Nb2 O8 Te1 (C2/m, No. 12) was studied in r2SCAN, where its formation enthalpy equals -2.11 eV atom⁻¹.
Al1 Sc6 Sn1 (P4/mmm, No. 123) was studied in r2SCAN, where its Al local moment equals -0.06 μ_B and its Sn local moment equals -0.07 μ_B.
Within r²SCAN+rVV10, Cl8 H2 K1 Ru1 (P-1, No. 2) is found to have a mean atomic spin moment of ruthenium including its induced spin density of 3 μ_B.
Within HSE06, hanawaltite (Hg7O3Cl2) is found to have a calculated band-gap energy of 1.79 eV.
Within r²SCAN+rVV10 shifted to the HSE06 gap, As4 Ba2 In2 Mg1 (C2/m, No. 12) is found to have a static refractive index n(0) of 3.30, an ε_∞ of 10.9, a n(589 nm) of 3.77, a long-wavelength birefringence of 0.167, a birefringence (λ = 589 nm) of 0.530 and a direct absorption onset at α = 1 μm⁻¹ of 1.42 eV.
Within r2SCAN, Al2 H2 V5 (C2/m, No. 12) is found to have a Fermi-level density of states of 0.54 per eV per atom.
Pt1 Sc1 Zn2 (Fm-3m, No. 225) was studied in r2SCAN, where its shortest Pt–Zn distance equals 2.71 Å and its shortest Sc–Zn distance equals 2.71 Å.
tin ditelluride (SnTe2) (P-3m1, No. 164) was studied in r²SCAN+rVV10 (remark: metallic, and in good metals electrons carry most of the heat), where its Pugh's ratio B/G equals 2.26, its speed of sound (longitudinal) equals 2.49 km s⁻¹, its shear wave velocity equals 1.31 km s⁻¹, its average acoustic velocity equals 1.47 km s⁻¹, its Debye temperature equals 137 K and its minimum lattice contribution to the thermal conductivity equals 0.28 W/m-K.
Within r2SCAN, Ca1 F6 In2 (C2/c, No. 15) is found to have a shortest In–F distance of 2.11 Å and a shortest Ca–F distance of 2.25 Å.
Fe1 Ni1 (Cm, No. 8) was studied in r2SCAN, where its maximum ρλ over the transport axes equals 12.9 ×10⁻¹⁶ Ω m² and its spin polarization of the current equals 78 %.
Pd5 Si1 Y1 (P4/mmm, No. 123) was studied in r2SCAN, where its mean imaginary part of the interband dielectric function from 800 to 2500 nm equals 15.
As1 Ca1 P1 (Cc, No. 9) was studied in r2SCAN, where its bulk modulus K equals 45 GPa.
Within r²SCAN+rVV10, C16H20MnN6O8 (P-1, No. 2) is found to have an electron effective mass for density of states calculations of 2.8 m₀, an effective density of states for electrons at T = 300 K of 1.2e+20 cm^-3, an energy offset of the next same-spin conduction band of 0.34 eV, an energy offset to the CBM of the other spin channel of 0.02 eV, a valence band DOS mass of 15 m₀ and a N_v at 300 K of 1.4e+21 cm^-3.
Bi1 Pd8 Te2 (C2/m, No. 12) was studied in r2SCAN, where its 4d orbital population per Pd atom (occupied states) equals 9.3, its mean energy of the filled palladium 4d states measured from the Fermi level equals -2.84 eV, its 6s orbital population per Bi atom (occupied states) equals 1.7, its mean energy of the filled bismuth 6s states measured from the Fermi level equals -11.48 eV, its 6p orbital population per Bi atom (occupied states) equals 3.0 and its mean energy of the filled bismuth 6p states measured from the Fermi level equals -4.47 eV.
Fe2 Hf3 Zn1 (P4/mmm, No. 123) was studied in r2SCAN, where its net magnetization equals 0.00 μ_B/atom.
Within r2SCAN, C2 Nb1 V3 (Imma, No. 74) is found to have an electric field gradient V_zz at Nb of 11.3 ×10²¹ V/m², a (V_xx − V_yy)/V_zz at the Nb site of 0.94, a magnitude of the Nb quadrupole coupling constant of 87.7 MHz and a highest pure quadrupole resonance frequency of niobium of 13.5 MHz.